Ta2MoC2Si (No. 107); MACE-MPA-0 (machine-learned potential); formation energy: -0.20 eV/atom